DFT results

Task: estimate the HSE06 result for CaCuCl4 [I4/mcm].
Answer: largest single-site spin moment (m_max) 0.625 μB

Task: estimate the MS-B86bl result for a (100)-cut slab of Rb3NiO2 (about 9 Å thick, with Cs for the outermost Rb).
Answer: largest single-site spin moment (m_max) 0.831 μB